Formula, Case, Method, Remark, "ETS − EIS, with the adsorbed state as initial state (IS) [eV]"
amorphous Al2O3 with 7.2 OH/nm², "reaction HfCp2Me2 → Hf(C5H5)2Me* + Me* (HfCp2Me2 = bis(cyclopentadienyl)dimethylhafnium), simulation cell cross-section 1.11 nm²", r2SCAN+rVV10, this method missed its lab check on barriers; includes a surface proton's move; one patch of a glass that a learned potential made; other bonds change too; the slab has a lower form, 1.17